Formula  System  Theory  Remark  Core-level C 1s binding energy (from the vacuum level of the adsorbate-free surface, calibrated to one measured line) [eV]
clean (010) surface of β-Ga2O3  C atom (bonded to H and 2 C; one of 5 alike) of intact adsorbed aniline, adsorbed at a surface density of 0.73 × 10¹⁴ per cm²  HSE06 ΔSCF on r2SCAN+rVV10 geometries  its lab check passed, but had no case like this; the surface is metastable, as it has a lower form  291.09
hydroxylated monoclinic HfO2(-111), with 2.3 terminal OH and 2.3 bridging OH per nm²  C atom (in C8H18HfO2; bonded to 3 H and C; one of 6 alike) of the adsorbed product of the step O-H* + O-Hf(OtBu)3* → (O)2Hf(OtBu)2* + tBuOH (earlier: Hf(OtBu)4 binds at O-H and loses OtBu as tBuOH), coverage 0.76 per nm²  r2SCAN ΔSCF on r2SCAN+rVV10 geometries  its lab check passed, but had no case like this; the product may have lower forms  289.65